First-principles data

compound  case  functional  remark  E(+6/+3) − E<sub>V</sub>, with E<sub>V</sub> of amorphous In<sub>2</sub>O<sub>3</sub> [eV]
near-interface O vacancy with 2 N substituted for 2 O beside it, for amorphous HfO<sub>2</sub> on amorphous In<sub>2</sub>O<sub>3</sub>  2.0 Å from interface 1 on the amorphous HfO<sub>2</sub> side  r2SCAN meta-GGA  one site in one model; the defect moves or rebonds away from this site; a nearby site is lower; a lower state of another sort isn't counted; includes a wider rearrangement of the stack; an unsure charge correction; the same calculation in HSE06 missed its lab check  0.92